First-principles data

According to ωB97M-V/SMD//B3LYP-D4 with no outer waters, the aqueous conversion of [VO(H3SiO4)2(H2O)3]⁺ (distorted octahedral, singlet, ligand bound by 2 O, protonated at O ×6) to [VO(H3SiO4)2(H2O)2]⁺ (square pyramidal, singlet, ligand bound by 2 O, protonated at O ×6) (balanced by liquid water; ligand, in any protonation state: silicate) (remark: not checked against measurements) has a standard Gibbs energy difference (products − reactants) at 25 °C of 15.8 kJ mol⁻¹.
At the LC-ωPBE-D3(BJ)/SMD//B3LYP-D4 with no outer waters level, the aqueous conversion of [Ba(C4H5O6)(H2O)8]⁺ (tricapped trigonal prismatic, singlet, ligand bound by 1 carboxyl O, protonated at alcohol O ×2 and carboxyl O) to [Ba(C4H5O6)(H2O)7]⁺ (dodecahedral, singlet, ligand bound by 1 carboxyl O, protonated at alcohol O ×2 and carboxyl O) (balanced by liquid water; ligand, in any protonation state: L-tartrate) (remark: not checked against measurements) shows a standard Gibbs energy difference (products − reactants) at 25 °C of -2.2 kJ mol⁻¹.
According to r2SCAN-D4/SMD//B3LYP-D4 with no outer waters, the aqueous conversion of [Hf(C2O4)(OH)(H2O)4]⁺ (pentagonal bipyramidal, singlet, ligand bound by 2 carboxyl O) to [Hf(C2O4)(OH)(H2O)5]⁺ (dodecahedral, singlet, ligand bound by 2 carboxyl O) (balanced by liquid water; ligand, in any protonation state: oxalate) (remark: not checked against measurements) has a standard Gibbs energy difference (products − reactants) at 25 °C of 10.3 kJ mol⁻¹.
At the LC-ωPBE-D3(BJ)/SMD//B3LYP-D4 with no outer waters level, the aqueous conversion of [Co(NH2OH)3(H2O)3]²⁺ (octahedral, quartet, ligand bound by 1 O on N and 2 amine N, protonated at O on N ×2 and amine N) to [Co(NH2OH)3(H2O)3]²⁺ (octahedral, doublet, ligand bound by 3 amine N, protonated at O on N ×3) (ligand, in any protonation state: hydroxylamine) (remark: not checked against measurements) shows a standard Gibbs energy difference (products − reactants) at 25 °C of 24.8 kJ mol⁻¹.
At the PBE0-D3(BJ)/SMD//B3LYP-D4 with no outer waters level, the aqueous conversion of [Cd(C3H4N2)2(H2O)4]²⁺ (octahedral, singlet, ligand bound by 2 ring N, protonated at ring N ×2) to [Cd(C3H4N2)2(H2O)5]²⁺ (pentagonal bipyramidal, singlet, ligand bound by 2 ring N, protonated at ring N ×2) (balanced by liquid water; ligand, in any protonation state: pyrazole) (remark: not checked against measurements) shows a standard Gibbs energy difference (products − reactants) at 25 °C of 10.7 kJ mol⁻¹.
At the r2SCAN-D4/SMD//B3LYP-D4 with no outer waters level, the aqueous conversion of [Sc(C2HO4)(H2O)5]²⁺ (distorted pentagonal bipyramidal, singlet, ligand bound by 2 carboxyl O, protonated at carboxyl O) to [Sc(C2HO4)(H2O)7]²⁺ (dodecahedral, singlet, ligand bound by 1 carboxyl O, protonated at carboxyl O) (balanced by liquid water; ligand, in any protonation state: oxalate) (remark: not checked against measurements) shows a standard Gibbs energy difference (products − reactants) at 25 °C of 30.2 kJ mol⁻¹.
At the r2SCAN-D4/SMD//B3LYP-D4 with no outer waters level, the aqueous conversion of [Ce(C10H12N2O8)(H2O)2] (distorted dodecahedral, singlet, ligand bound by 2 amine N and 4 carboxyl O) to [Ce(C10H12N2O8)(H2O)3] (tricapped trigonal prismatic, singlet, ligand bound by 2 amine N and 4 carboxyl O) (balanced by liquid water; ligand, in any protonation state: ethylenediaminetetraacetate) (remark: not checked against measurements) shows a standard Gibbs energy difference (products − reactants) at 25 °C of 30.8 kJ mol⁻¹.
At the ωB97M-V/SMD//B3LYP-D4 with no outer waters level, the aqueous conversion of [Fe(C2H5O7P2)(H2O)4]⁻ (octahedral, quintet, ligand bound by 2 phosphoryl O, protonated at alcohol O and phosphoryl O) to [Fe(C2H5O7P2)(H2O)3]⁻ (trigonal bipyramidal, quintet, ligand bound by 2 phosphoryl O, protonated at alcohol O and phosphoryl O) (balanced by liquid water; ligand, in any protonation state: 1-hydroxyethane-1,1-diphosphonate) (remark: not checked against measurements) shows a standard Gibbs energy difference (products − reactants) at 25 °C of 18.8 kJ mol⁻¹.
According to LC-ωPBE-D3(BJ)/SMD//B3LYP-D4 with no outer waters, the aqueous conversion of [Hg(NH2OH)2(H2O)3]²⁺ (distorted square pyramidal, singlet, ligand bound by 2 amine N, protonated at O on N ×2) to [Hg(NH2OH)2(H2O)2]²⁺ (seesaw, singlet, ligand bound by 2 amine N, protonated at O on N ×2) (balanced by liquid water; ligand, in any protonation state: hydroxylamine) (remark: not checked against measurements) has a standard Gibbs energy difference (products − reactants) at 25 °C of 3.0 kJ mol⁻¹.
At the r2SCAN-D4/SMD//B3LYP-D4 with no outer waters level, the aqueous conversion of [Ce(H2P2O7)(H2O)7]⁺ (capped square antiprismatic, doublet, ligand bound by 2 phosphoryl O, protonated at phosphoryl O ×2) to [Ce(H2P2O7)(H2O)6]⁺ (square antiprismatic, doublet, ligand bound by 2 phosphoryl O, protonated at phosphoryl O ×2) (balanced by liquid water; ligand, in any protonation state: pyrophosphate) (remark: not checked against measurements; Ce's f orbital was held fixed, which can move it by several kJ/mol) shows a standard Gibbs energy difference (products − reactants) at 25 °C of 6.2 kJ mol⁻¹.
According to PBE0-D3(BJ)/SMD//B3LYP-D4 with no outer waters, the aqueous conversion of [Co(SO4)2(H2O)4]⁻ (octahedral, singlet, ligand bound by 2 sulfuryl O) to [Co(SO4)2(H2O)3]⁻ (octahedral, singlet, ligand bound by 3 sulfuryl O) (balanced by liquid water; ligand, in any protonation state: sulfate) (remark: not checked against measurements) has a standard Gibbs energy difference (products − reactants) at 25 °C of 5.3 kJ mol⁻¹.
At the ωB97M-V/SMD//B3LYP-D4 with no outer waters level, the aqueous conversion of [Ce(C6H4O2)2(OH)(H2O)]²⁻ (roughly trigonal prismatic, doublet, ligand bound by 4 phenolic O) to [Ce(C6H4O2)2(OH)(H2O)2]²⁻ (octahedral, doublet, ligand bound by 3 phenolic O) (balanced by liquid water; ligand, in any protonation state: catecholate) (remark: not checked against measurements) shows a standard Gibbs energy difference (products − reactants) at 25 °C of 15.6 kJ mol⁻¹.
At the LC-ωPBE-D3(BJ)/SMD//B3LYP-D4 with no outer waters level, the aqueous conversion of [Cu(C6H5O3)(H2O)4]⁺ (octahedral, doublet, ligand bound by 1 carbonyl O and 1 phenolic O) to [Cu(C6H5O3)(H2O)3]⁺ (square pyramidal, doublet, ligand bound by 1 carbonyl O and 1 phenolic O) (balanced by liquid water; ligand, in any protonation state: maltolate) (remark: not checked against measurements) shows a standard Gibbs energy difference (products − reactants) at 25 °C of -8.9 kJ mol⁻¹.
At the ωB97M-V/SMD//B3LYP-D4 with no outer waters level, the aqueous conversion of [WO2(H2SiO4)(H3SiO4)(OH)(H2O)]²⁻ (distorted octahedral, singlet, ligand bound by 2 O, protonated at O ×5) to [WO3(H3SiO4)2]²⁻ (trigonal bipyramidal, singlet, ligand bound by 2 O, protonated at O ×6) (balanced by liquid water; ligand, in any protonation state: silicate) (remark: not checked against measurements) shows a standard Gibbs energy difference (products − reactants) at 25 °C of -5.5 kJ mol⁻¹.
At the PBE0-D3(BJ)/SMD//B3LYP-D4 with no outer waters level, the aqueous conversion of [Cd(C10H12N2O8)(H2O)]²⁻ (distorted pentagonal bipyramidal, singlet, ligand bound by 2 amine N and 4 carboxyl O) to [Cd(C10H12N2O8)]²⁻ (octahedral, singlet, ligand bound by 2 amine N and 4 carboxyl O) (balanced by liquid water; ligand, in any protonation state: ethylenediaminetetraacetate) (remark: not checked against measurements) shows a standard Gibbs energy difference (products − reactants) at 25 °C of -2.0 kJ mol⁻¹.
According to r2SCAN-D4/SMD//B3LYP-D4 with no outer waters, the aqueous conversion of [TeO2(C2H3O2)(OH)3]²⁻ (octahedral, singlet, ligand bound by 1 carboxyl O) to [TeO3(C2H3O2)(OH)]²⁻ (trigonal bipyramidal, singlet, ligand bound by 1 carboxyl O) (balanced by liquid water; ligand, in any protonation state: acetate) (remark: not checked against measurements) has a standard Gibbs energy difference (products − reactants) at 25 °C of 17.4 kJ mol⁻¹.